Calculated properties

At the r²SCAN level, O replacing N (ON) in Ti4SnSiN2 (No. 187) (1 in 8) shows a cell length a of 3.050 Å, a c-axis length of 13.19 Å, an average distance from the impurity site to the 6 nearest atoms of 2.144 Å and a volume change per atom of 0.043 %.
According to r²SCAN, H replacing O (HO) (4-fold site) in lead(IV) oxide (No. 62) (1 in 16) has a cell length a of 8.029 Å, a length of lattice vector b of 3.670 Å, a c-axis length of 5.643 Å, an average distance from the impurity site to the 4 nearest atoms of 2.407 Å and a volume change per atom of 3.944 %.
At the r²SCAN level, CaLa4N4 (No. 87) shows a cell length a of 8.329 Å, a c-axis length of 5.323 Å, a density of 5.861 g/cm3, a mean nearest-neighbor separation of 2.462 Å and a shortest interatomic distance d_min of 2.439 Å.
According to r²SCAN, Cu substituting for Zn (site 2 of 7) in MgZn7S4Se4 (P1) (1 in 14) has a cell length a of 3.893 Å, a length of lattice vector b of 7.521 Å, a c-axis length of 12.28 Å, an average distance from the impurity site to the 4 nearest atoms of 2.364 Å and a volume change per atom of -0.735 %.